- InGa3SbAs3 (Amm2): SevenNet-0 (machine-learned potential) shear modulus (Hill average) 20.06 GPa, Young's modulus (Hill average) 52.78 GPa, Poisson's ratio (Hill average) 0.316, Vickers hardness (empirical estimate) 3.029 GPa, longitudinal speed of sound in a polycrystal 3.782 km/s, transverse speed of sound in a polycrystal 1.963 km/s